Computed values

Formula, Case, Functional, Remark, Result
α-cristobalite SiO2(101) with 4.9 F per nm², "ligand transfer F* + AlCl2(CH3) → Cl* + AlFCl(CH3), which hands Cl to a top Si atom (originally bonded to 3 O and 1 F), 1.63 nm² cell", RPBE//r²SCAN+rVV10, not checked against measurements, "adsorption energy before reaction (negative if bound) 0.08 eV; reaction energy ΔE = E(separated products) − E(separated reactants) 0.29 eV; final-state energy before desorption, relative to the separated reactants 1.09 eV; desorption energy of the volatile product -0.79 eV"
clean Si(001)-2×1, "reaction SiHCl3(g) → SiCl3* + H* (dissociative adsorption) at neighbouring atoms of two dimers in one row (bare Ge and bare Ge), 2.36 nm² cell", RPBE//r²SCAN+rVV10, not checked against measurements, adsorption energy before reaction (negative if bound) 0.34 eV
mono-H-terminated Si(100)-(2×1) (one H bonded to each dimer atom), "etch step (*Si)2(*SiH)SiH + CF2(g) → (*Si)2SiH-CF2-*SiH (CF2 inserting into the Si-Si dimer bond), 1.18 nm² cell", RPBE//r²SCAN+rVV10, not checked against measurements, adsorption energy before reaction (negative if bound) 0.14 eV; energy of the product relative to the separated reactants -1.76 eV
4H-SiC (0001̄) surface with the remaining sites H-covered, "reaction H(g) + Cl* → HCl(g) (abstraction by a radical) at a surface C atom, a neighbouring C bears H, 0.98 nm² cell", HSE06-D3(BJ)//r²SCAN+rVV10, not checked against measurements, "adsorption energy before reaction (negative if bound) 0.00 eV; net reaction energy including product desorption, from separated reactants to separated products -0.77 eV; product-complex energy relative to the separated reactants (products adsorbed, not yet desorbed) -0.99 eV; desorption energy of the gas-phase product 0.21 eV"
β-Si3N4(0001) with 6.0 NH2 and 6.0 NH per nm², "etch step (*N)SiF3 + H2O(g) → *NH + SiF3(OH)(g) (H2O breaking the last Si-N back bond; once the site has reacted with 2 HF; the site also has a dative bond), 1.50 nm² cell", RPBE//r²SCAN+rVV10, not checked against measurements; the reference surface relaxed to a lower form, "adsorption energy before reaction (negative if bound) -0.06 eV; reaction energy ΔE = E(separated products) − E(separated reactants) -0.69 eV; final-state energy before desorption, relative to the separated reactants -0.76 eV; desorption energy of the volatile product 0.07 eV"
fluorinated In₂O₃(111) surface of the bixbyite phase at a F coverage of 3.4 nm⁻², "ligand transfer F* + HCl → Cl* + HF, which hands Cl to a top In atom (originally bonded to 3 O and 3 F), 1.78 nm² cell", r²SCAN+rVV10, not checked against measurements, "adsorption energy before reaction (negative if bound) -0.22 eV; reaction energy ΔE = E(separated products) − E(separated reactants) -0.39 eV; final-state energy before desorption, relative to the separated reactants -1.49 eV; desorption energy of the volatile product 1.10 eV"
"hydroxylated α-Al2O3(0001), with 5.1 terminal OH and 5.1 bridging OH per nm²", "reaction O-H* + SiMe3(NMe2) → O-SiMe3* + HNMe2 (first ligand exchange), 1.37 nm² cell", ωB97M-V//r²SCAN+rVV10, not checked against measurements, "adsorption energy before reaction (negative if bound) -0.67 eV; net reaction energy including product desorption, from separated reactants to separated products -0.99 eV; product-complex energy relative to the separated reactants (products adsorbed, not yet desorbed) -1.31 eV; desorption energy of the gas-phase product 0.32 eV"
amorphous HfO₂ surface with an F coverage of 6.7 nm⁻², "ligand transfer F* + AlCl2(CH3) → Cl* + AlFCl(CH3), which hands Cl to a top Hf atom (originally bonded to 5 F and 1 O), 1.19 nm² cell", r²SCAN+rVV10, "not checked against measurements; one patch of a glass that a learned potential made; the surface is metastable, as it has a lower form", "adsorption energy before reaction (negative if bound) -2.22 eV; reaction energy ΔE = E(separated products) − E(separated reactants) 0.01 eV; final-state energy before desorption, relative to the separated reactants -2.10 eV; desorption energy of the volatile product 2.11 eV"
2×1-reconstructed clean Ge(001), "reaction SiH3Cl(g) → SiH3* + Cl* (dissociative adsorption; the two halves go to facing atoms of two dimer rows) at whichever two nearby dimer atoms give the lowest path (bare Ge and bare Ge), 2.56 nm² cell", r²SCAN+rVV10, not checked against measurements, "adsorption energy before reaction (negative if bound) -0.45 eV; E(product) − E(separated reactants) -1.17 eV; reaction energy at the most stable site found, from separated reactants to product -1.49 eV"
HfF₄(100) with a single HfF₄ unit added, "ligand transfer F* + HCl → Cl* + HF, which hands Cl to the added Hf atom (originally bonded to 6 F), 1.52 nm² cell", RPBE//r²SCAN+rVV10, not checked against measurements, "adsorption energy before reaction (negative if bound) -0.09 eV; reaction energy ΔE = E(separated products) − E(separated reactants) 0.35 eV; final-state energy before desorption, relative to the separated reactants 0.21 eV; desorption energy of the volatile product 0.14 eV"